crystal & system & method & remark & result \\
\hline
clean (0001) surface of ruthenium & reaction Hf(NEtMe)4 → Hf(NEtMe)3* + NEtMe* (Hf(NEtMe)4 = tetrakis(ethylmethylamido)hafnium) at a full inhibitor layer of ethanol (bound by EtOH → C2H5O* + ½ H2; 5.7 per nm²), 1.57 nm² slab cell, gas phase at 10 Pa & transition-state theory on r²SCAN+rVV10 & not checked against measurements; a product has no bond to the surface, and might desorb; an unconfirmed saddle; includes a rearrangement of the surface; the inhibitors move aside, over an unknown barrier; with estimated vibrations & log10 of the net rate per site in s⁻¹, ignoring competing reactions (150 °C) -23.5; log10 of the net rate per site in s⁻¹, ignoring competing reactions (250 °C) -20.3; log10 of the net rate per site in s⁻¹, ignoring competing reactions (350 °C) -18.1 \\
a-SiO2 slab with 4.1 surface OH per nm² & reaction [C6H4N3]* + HfCp(NMe2)3 → NMe2* + [C6H4N3]Hf(C5H5)(NMe2)2 (HfCp(NMe2)3 = (cyclopentadienyl)tris(dimethylamido)hafnium) at a full inhibitor layer of benzotriazole (bound by benzotriazole + OH* → C6H4N3* + H2O; 2.1 per nm²), less one molecule per cell,, 1.45 nm² slab cell, gas phase at 10 Pa & transition-state theory on rev-vdW-DF2//r²SCAN+rVV10 & not checked against measurements; an unconfirmed saddle; one patch of a glass that a learned potential made; the reference layer relaxed to a lower form; the slab has a lower form; with estimated vibrations & log10 of the net rate per site in s⁻¹, ignoring competing reactions (150 °C) -7.0; log10 of the net rate per site in s⁻¹, ignoring competing reactions (250 °C) -6.7; log10 of the net rate per site in s⁻¹, ignoring competing reactions (350 °C) -6.4 \\
clean (110) surface of molybdenum & reaction Mo(CO)6 → Mo(CO)5* + CO* at a full inhibitor layer of isopropanol (bound by iPrOH → C3H7O* + ½ H2; 3.9 per nm²), less one molecule per cell,, 1.54 nm² slab cell, gas phase at 10 Pa & transition-state theory on optB88-vdW//r²SCAN+rVV10 & not checked against measurements; from a constrained structure, not a true saddle; the inhibitors move aside, over an unknown barrier; with estimated vibrations & log10 of the net rate per site in s⁻¹, ignoring competing reactions (150 °C) 4.2; log10 of the net rate per site in s⁻¹, ignoring competing reactions (250 °C) 4.2; log10 of the net rate per site in s⁻¹, ignoring competing reactions (350 °C) 4.1 \\
clean (110) surface of tungsten & reaction HfCl4 → HfCl3* + Cl* at a full inhibitor layer of butanoic acid (bound by nPrCOOH → C4H7O* + O* + ½ H2; 4.0 per nm²), less one molecule per cell,, 1.48 nm² slab cell, gas phase at 10 Pa & transition-state theory on optB88-vdW//r²SCAN+rVV10 & not checked against measurements; from a constrained structure, not a true saddle; the inhibitors move aside, over an unknown barrier; the product can fall back, so it assumes a further step that takes 1 s; with estimated vibrations & log10 of the net rate per site in s⁻¹, ignoring competing reactions (150 °C) 3.4; log10 of the net rate per site in s⁻¹, ignoring competing reactions (250 °C) 2.9; log10 of the net rate per site in s⁻¹, ignoring competing reactions (350 °C) 2.5 \\
dimerized Si(100)-(2×1) surface saturated with one H atom per dimer atom & reaction Ru(tmm)(CO)3 → Ru(tmm)(CO)2* + CO (Ru(tmm)(CO)3 = tricarbonyl(trimethylenemethane)ruthenium), 1.18 nm² slab cell, gas phase at 10 Pa & transition-state theory on HSE06-D3(BJ)//r²SCAN+rVV10 & r2SCAN+rVV10 missed its lab check on sticking probabilities; with estimated vibrations & log10 of the net rate per site in s⁻¹, ignoring competing reactions (150 °C) -14.1; log10 of the net rate per site in s⁻¹, ignoring competing reactions (250 °C) -11.3; log10 of the net rate per site in s⁻¹, ignoring competing reactions (350 °C) -9.3; log10 of the net rate per site in s⁻¹, ignoring competing reactions (450 °C) -7.9 \\
a-HfO2 slab with 6.7 surface OH per nm² & reaction [C2H3O2]* + Ru(tmm)(CO)3 → [C2H3O2]Ru(tmm)(CO)2* + CO (Ru(tmm)(CO)3 = tricarbonyl(trimethylenemethane)ruthenium) at a full inhibitor layer of acetic acid (bound by AcOH + OH* → C2H3O2* + H2O; 6.7 per nm²), 1.19 nm² slab cell, gas phase at 10 Pa & transition-state theory on ωB97M-V//r²SCAN+rVV10 & not checked against measurements; an unconfirmed saddle; one patch of a glass that a learned potential made; with estimated vibrations & log10 of the net rate per site in s⁻¹, ignoring competing reactions (150 °C) -15.4; log10 of the net rate per site in s⁻¹, ignoring competing reactions (250 °C) -12.6; log10 of the net rate per site in s⁻¹, ignoring competing reactions (350 °C) -10.6 \\
a-Al2O3 slab with 7.2 surface OH per nm² & reaction O-H* + MoO2Cl2 → O-MoO2Cl* + HCl at a full inhibitor layer of hexanethiol (bound by HexSH + OH* → C6H13S* + H2O; 4.5 per nm²), 1.11 nm² slab cell, gas phase at 10 Pa & transition-state theory on rev-vdW-DF2//r²SCAN+rVV10 & not checked against measurements; one patch of a glass that a learned potential made; the slab has a lower form; with estimated vibrations & log10 of the net rate per site in s⁻¹, ignoring competing reactions (250 °C) -12.2; log10 of the net rate per site in s⁻¹, ignoring competing reactions (400 °C) -9.6; log10 of the net rate per site in s⁻¹, ignoring competing reactions (550 °C) -7.8 \\
bare TiN(100) surface & reaction EtSH → SH* + C2H5* (EtSH = ethanethiol), 1.16 nm² slab cell, gas phase at 10 Pa & transition-state theory on rev-vdW-DF2//r²SCAN+rVV10 & this method missed its lab check on sticking probabilities; a lower path may exist; the product can fall back, so it assumes a further step that takes 1 s; with estimated vibrations & log10 of the net rate per site in s⁻¹, ignoring competing reactions (150 °C) -2.6; log10 of the net rate per site in s⁻¹, ignoring competing reactions (250 °C) -2.9; log10 of the net rate per site in s⁻¹, ignoring competing reactions (350 °C) -4.4; log10 of the net rate per site in s⁻¹, ignoring competing reactions (450 °C) -5.5 \\
a-Ta2O5 slab with 4.7 surface OH per nm² & reaction Mo(NMe2)4 → Mo(NMe2)3* + NMe2* (with one of the surface's OH2 pulled off it and onto the Mo in the product's settled form; Mo(NMe2)4 = tetrakis(dimethylamido)molybdenum), 1.27 nm² slab cell, gas phase at 10 Pa & transition-state theory on optB88-vdW//r²SCAN+rVV10 & r2SCAN+rVV10 missed its lab check on sticking probabilities; an upper limit; crowded by its periodic images; from a constrained structure, not a true saddle; one patch of a glass that a learned potential made; the product can fall back, so it assumes a further step that takes 1 s; the slab has a lower form; with estimated vibrations & log10 of the net rate per site in s⁻¹, ignoring competing reactions (150 °C) 2.7; log10 of the net rate per site in s⁻¹, ignoring competing reactions (250 °C) -0.6; log10 of the net rate per site in s⁻¹, ignoring competing reactions (350 °C) -2.9; log10 of the net rate per site in s⁻¹, ignoring competing reactions (450 °C) -4.6 \\
clean (111) surface of copper & reaction pyrrole → NC4H4* + H* (by N-H scission), 0.88 nm² slab cell, gas phase at 10 Pa & transition-state theory on optB88-vdW//r²SCAN+rVV10 & r2SCAN+rVV10 missed its lab check on sticking probabilities; assumes that the H is carried off & log10 of the net rate per site in s⁻¹, ignoring competing reactions (150 °C) -5.0; log10 of the net rate per site in s⁻¹, ignoring competing reactions (250 °C) -3.9; log10 of the net rate per site in s⁻¹, ignoring competing reactions (350 °C) -3.1; log10 of the net rate per site in s⁻¹, ignoring competing reactions (450 °C) -2.5 \\
hydroxylated monoclinic ZrO2(-111), with 4.5 bridging OH per nm², carrying the product of O-H* + RuCp2 → O-Ru(C5H5)* + CpH & reaction Ru(C5H5)* + H2 → RuH(C5H5)* + H* (with that H on an atom that held the fragment), 1.33 nm² slab cell, gas phase at 10 Pa & transition-state theory on optB88-vdW//r²SCAN+rVV10 & not checked against measurements; a lower path may exist; the precursor's own reaction is doubtful; the product can fall back, so it assumes a further step that takes 1 s & log10 of the net rate per site in s⁻¹, ignoring competing reactions (150 °C) -8.2; log10 of the net rate per site in s⁻¹, ignoring competing reactions (250 °C) -7.8; log10 of the net rate per site in s⁻¹, ignoring competing reactions (350 °C) -8.2; log10 of the net rate per site in s⁻¹, ignoring competing reactions (450 °C) -8.6 \\
non-crystalline Si3N4 with 4.3 surface NH2 and 4.3 surface NH per square nanometer & reaction N-H* + Mo(NtBu)2(NMe2)2 → N-Mo(NtBu)2(NMe2)* + HNMe2 (Mo(NtBu)2(NMe2)2 = bis(tert-butylimido)bis(dimethylamido)molybdenum) at a full inhibitor layer of acetic acid (bound by AcOH + NH2* → C2H3O2* + NH3; 4.3 per nm²), 1.16 nm² slab cell, gas phase at 10 Pa & transition-state theory on ωB97M-V//r²SCAN+rVV10 & not checked against measurements; an unconfirmed saddle; crowded by its periodic images; its edge-sharing tetrahedra may be unusually reactive; one patch of a glass that a learned potential made; the slab has a lower form; with estimated vibrations & log10 of the net rate per site in s⁻¹, ignoring competing reactions (150 °C) -17.1; log10 of the net rate per site in s⁻¹, ignoring competing reactions (250 °C) -14.8; log10 of the net rate per site in s⁻¹, ignoring competing reactions (350 °C) -13.3 \\
Si0.5Ge0.5(100)-(2×1), with one H on each dimer atom & reaction Ge-H* + Si2H6 → Ge-SiH2(SiH3)* + H2, 1.22 nm² cell, gas at 10 Pa & transition-state theory on rev-vdW-DF2//r²SCAN+rVV10 & this method missed its lab check on sticking probabilities; one random arrangement of the alloy & log10 of the net rate per site in s⁻¹, ignoring competing reactions (150 °C) -16.7; log10 of the net rate per site in s⁻¹, ignoring competing reactions (250 °C) -13.4; log10 of the net rate per site in s⁻¹, ignoring competing reactions (350 °C) -11.1; log10 of the net rate per site in s⁻¹, ignoring competing reactions (450 °C) -9.4 \\
bare Co(0001) & reaction Ru(EtCp)2 → C14H17Ru* + H* (by C-H scission; Ru(EtCp)2 = bis(ethylcyclopentadienyl)ruthenium) at a full inhibitor layer of butanal (bound by butanal → C4H7O* + ½ H2; 6.1 per nm²), 1.47 nm² cell, gas at 10 Pa & transition-state theory on rev-vdW-DF2//r²SCAN+rVV10 & not checked against measurements; a structure isn't fully relaxed; from a constrained structure, not a true saddle; the final products' energy is unknown; the inhibitors move aside, over an unknown barrier; with estimated vibrations & log10 of the net rate per site in s⁻¹, ignoring competing reactions (150 °C) -45.8; log10 of the net rate per site in s⁻¹, ignoring competing reactions (250 °C) -37.3; log10 of the net rate per site in s⁻¹, ignoring competing reactions (350 °C) -31.5 \\
a-TiO2 slab with 4.1 surface OH per nm² & reaction O-H* + MoO2Br2 → O-MoO2Br* + HBr, 1.46 nm² slab cell, gas phase at 10 Pa & transition-state theory on HSE06-D3(BJ)//r²SCAN+rVV10 & r2SCAN+rVV10 missed its lab check on sticking probabilities; a higher saddle may lie on the way; a lower path may exist; one patch of a glass that a learned potential made & log10 of the net rate per site in s⁻¹, ignoring competing reactions (150 °C) 4.2; log10 of the net rate per site in s⁻¹, ignoring competing reactions (250 °C) 4.1; log10 of the net rate per site in s⁻¹, ignoring competing reactions (350 °C) 4.1; log10 of the net rate per site in s⁻¹, ignoring competing reactions (450 °C) 4.1 \\